Calculated properties

| Formula | Symmetry | Theory | Shear modulus [GPa] | Young's modulus [GPa] |
|---|---|---|---|---|
| AlFe6Sn | P-6m2 | r²SCAN | 47 | 127 |
| Cr6Ga4Pd | P4/mmm | PBEsol | 89 | 230 |
| CaF2-type Ga2Pt | - | PBEsol | 23 | 65 |
| iron phosphate (FePO4) | P-1 | r²SCAN+U | 31 | 73 |
| orthorhombic Ca2Si | Pnma | r²SCAN | 24 | 60 |
| PbSnSe3 | Pnma | r²SCAN+rVV10 | 18 | 44 |
| rock-salt calcium sulfide | - | r²SCAN | 43 | 105 |
| O12Ru4Sr | Im-3 | r²SCAN | 111 | 244 |
| CCr2N2Ti | P-3m1 | r²SCAN | 180 | 436 |
| MnN3V5 | Cm | r²SCAN | 137 | 344 |
| GaMnNi2 | I4/mmm | PBEsol | 74 | 197 |
| Ba3N6Ti2V | P4/nmm | r²SCAN | 45 | 119 |